Computed values

## BeRbSb (space group P6_3/mmc, No. 194)
r2SCAN meta-GGA results
density: 4.01 g/cm³
energy above competing phases: 51 meV/atom
cohesive energy: 2.70 eV/atom

## Ir2Lu3Li7 (space group P4/mmm, No. 123)
r2SCAN meta-GGA results
density: 6.33 g/cm³
cohesive energy: 3.53 eV/atom
states at Fermi level: 0.498 per eV per atom

## RaPt (space group Pm-3m)
GGA-PBE results
density: 11.42 g/cm³
cohesive energy: 3.97 eV/atom
states at Fermi level: 0.04 per eV per atom

## magnesium thiogallate (space group P-3m1, No. 164)
r2SCAN+rVV10 results
density: 3.36 g/cm³
cohesive energy: 3.96 eV/atom

## Sb2Te3 (space group P-3m1)
r2SCAN+rVV10 results
density: 6.23 g/cm³
energy above competing phases: -32 meV/atom
cohesive energy: 2.75 eV/atom
expt.: Sb2Te3 (R-3m): cohesive energy = 2.53 eV per atom (heats of formation); Sb2Te3 (tetradymite, R-3m): density = 6.44 g/cm³

## ZrNI (space group Cc)
r2SCAN+rVV10 results
density: 5.25 g/cm³
cohesive energy: 5.69 eV/atom
expt.: ZrNI (FeOCl type, Pmmn): density = 5.31 g/cm³ (X-ray density, X-ray powder diffraction)

## OsLaH9 (space group P-6m2, No. 187)
r2SCAN meta-GGA results
density: 6.43 g/cm³
cohesive energy: 3.22 eV/atom
states at Fermi level: 0.013 per eV per atom

## ScHgCsSe3 (space group P2_1/m, No. 11)
r2SCAN+rVV10 results
density: 5.71 g/cm³
energy above competing phases: 53 meV/atom
cohesive energy: 3.60 eV/atom

## Cu2As (space group P4/nmm, No. 129)
r2SCAN meta-GGA results
density: 8.00 g/cm³
energy above competing phases: 14 meV/atom
cohesive energy: 3.54 eV/atom
states at Fermi level: 0.32 per eV per atom

## WLiSbO6 (space group Pbcn, No. 60)
r2SCAN+D4 results
density: 6.88 g/cm³
energy above competing phases: 59 meV/atom

## Sn4SbAsTe4 (space group R-3m, No. 166)
r2SCAN meta-GGA results
density: 6.38 g/cm³
cohesive energy: 2.91 eV/atom
states at Fermi level: 0.049 per eV per atom

## In2Cd2Ba (space group I4/mmm, No. 139)
r2SCAN meta-GGA results
density: 6.77 g/cm³
energy above competing phases: 17 meV/atom
cohesive energy: 2.22 eV/atom
states at Fermi level: 0.46 per eV per atom

## GaCuPt2 (space group I4/mmm, No. 139)
r2SCAN meta-GGA results
density: 15.60 g/cm³
energy above competing phases: -40 meV/atom
cohesive energy: 5.04 eV/atom
states at Fermi level: 0.24 per eV per atom

## In2Sb(PO4)3 (space group P63)
r2SCAN meta-GGA results
density: 4.34 g/cm³
energy above competing phases: 1 meV/atom
cohesive energy: 5.04 eV/atom

## NiTh2P (space group Amm2, No. 38)
r2SCAN meta-GGA results
density: 10.42 g/cm³
energy above competing phases: 150 meV/atom
cohesive energy: 5.90 eV/atom
states at Fermi level: 0.81 per eV per atom

## W2Te3O15 (space group C2/c, No. 15)
r2SCAN meta-GGA results
density: 6.86 g/cm³
energy above competing phases: 14 meV/atom
cohesive energy: 4.74 eV/atom

## uranyl fluoride (space group R-3m, No. 166)
r2SCAN meta-GGA results
density: 6.15 g/cm³
energy above competing phases: -103 meV/atom
cohesive energy: 6.05 eV/atom
expt.: density = 6.37 g/cm³ (calculated from X-ray cell, X-ray diffraction)

## TlHg3 (space group Pm-3m, No. 221)
r2SCAN meta-GGA results
density: 12.25 g/cm³
energy above competing phases: -8 meV/atom
cohesive energy: 0.90 eV/atom
states at Fermi level: 0.29 per eV per atom

## KZnSO4Cl (space group P3, No. 143)
r2SCAN meta-GGA results
density: 2.62 g/cm³
energy above competing phases: 0 meV/atom
cohesive energy: 4.00 eV/atom

## AlGa2Ti (space group I4/mmm, No. 139)
r2SCAN meta-GGA results
density: 5.81 g/cm³
energy above competing phases: 48 meV/atom
cohesive energy: 3.88 eV/atom
states at Fermi level: 0.36 per eV per atom

## Zr2GaLu3F20 (space group Pmn2_1, No. 31)
r2SCAN meta-GGA results
density: 4.43 g/cm³
energy above competing phases: 47 meV/atom
cohesive energy: 5.71 eV/atom

## marcasite-type OsAs2
r2SCAN meta-GGA results
density: 11.04 g/cm³
energy above competing phases: -184 meV/atom
cohesive energy: 4.90 eV/atom
expt.: density = 11.191 g/cm³ (loellingite)

## Cs2AgPbBr2Cl4 (space group I4/mmm)
r2SCAN+rVV10 results
density: 4.63 g/cm³
energy above competing phases: 14 meV/atom
cohesive energy: 3.11 eV/atom
states at Fermi level: 0.13 per eV per atom

## PtCaP (space group P6_3/mmc, No. 194)
r2SCAN meta-GGA results
density: 7.39 g/cm³
energy above competing phases: 29 meV/atom
cohesive energy: 4.98 eV/atom
states at Fermi level: 0.46 per eV per atom

## BiCdSe2I (space group C2/m)
r2SCAN+rVV10 results
density: 6.91 g/cm³
energy above competing phases: 3 meV/atom
cohesive energy: 2.73 eV/atom

## SrMgSbH (space group P3m1)
r2SCAN meta-GGA results
density: 4.12 g/cm³
energy above competing phases: 25 meV/atom

## RbSb2F11 (space group P-1, No. 2)
r2SCAN meta-GGA results
density: 4.15 g/cm³
energy above competing phases: -4 meV/atom
cohesive energy: 3.73 eV/atom

## ZnLi2Ge (space group F-43m, No. 216)
r2SCAN meta-GGA results
density: 4.45 g/cm³
energy above competing phases: 25 meV/atom
cohesive energy: 2.49 eV/atom
expt.: ZnLi2Ge (low-temperature β, Li2ZnSi type, P-3m1): density = 3.77 g/cm³ (X-ray density, X-ray diffraction)

## Hg2MgKP (space group P4/nmm, No. 129)
r2SCAN+rVV10 results
density: 6.71 g/cm³
energy above competing phases: 49 meV/atom
cohesive energy: 2.00 eV/atom
states at Fermi level: 0.24 per eV per atom

## Bi4Na5 (space group Immm, No. 71)
r2SCAN+rVV10 results
density: 6.33 g/cm³
energy above competing phases: 22 meV/atom
cohesive energy: 2.15 eV/atom
states at Fermi level: 0.27 per eV per atom

## SnNi2Y2 (space group Immm, No. 71)
r2SCAN meta-GGA results
density: 6.93 g/cm³
energy above competing phases: 19 meV/atom
cohesive energy: 4.75 eV/atom
states at Fermi level: 0.67 per eV per atom

## Pb2NaBr5 (space group I4/mcm, No. 140)
r2SCAN+rVV10 results
density: 5.85 g/cm³
energy above competing phases: 50 meV/atom
cohesive energy: 3.03 eV/atom